{"compound": "MgIrGe", "space_group": "P-62m", "method": "SevenNet-0 (machine-learned potential)", "elastic constant C44 [GPa]": 17.63, "Poisson's ratio (Hill)": 0.407, "aggregate compressional wave velocity VP [km s⁻¹]": 4.150, "vt (polycrystal) [km s⁻¹]": 1.641, "θD^el [K]": 218.6}
{"compound": "Y2PTe", "space_group": "R3m", "method": "MACE-MPA-0 (machine-learned potential)", "elastic constant C44 [GPa]": 51.82, "Poisson's ratio (Hill)": 0.233}